Computed values

At the r2SCAN level, Ni3Ru2Ir4 (No. 12) shows a states at the Fermi level of 1.06 per eV per atom.
According to r2SCAN, Cu2AgAu2Ga2 (C2/m) has a states at the Fermi level of 0.25 per eV per atom.
At the r2SCAN level, ScNiAl4 (No. 63) shows a states at the Fermi level of 0.32 per eV per atom.
At the r2SCAN level, Ca2LaSbN (P4/mmm) shows a states at the Fermi level of 0.43 per eV per atom.
According to r2SCAN, Pt8Zn2Al (No. 12) has a states at the Fermi level of 0.73 per eV per atom.
At the r2SCAN level, Ba4RhO6 (No. 139) shows a states at the Fermi level of 0.24 per eV per atom.
According to r2SCAN, Ca3Ni8Cu (R3m) has a states at the Fermi level of 0.67 per eV per atom.
At the r2SCAN level, Ti2Nb3Al3 (No. 47) shows a states at the Fermi level of 0.73 per eV per atom.
At the r2SCAN level, La3Ir2Cu4 (No. 12) shows a states at the Fermi level of 0.47 per eV per atom.
According to r2SCAN, FeNi2Pt8 (No. 12) has a states at the Fermi level of 0.84 per eV per atom.
At the r2SCAN level, Mg3Ag4Zn4 (I4/mmm) shows a states at the Fermi level of 0.24 per eV per atom.
According to r2SCAN, PtRhTe2 (No. 38) has a states at the Fermi level of 0.49 per eV per atom.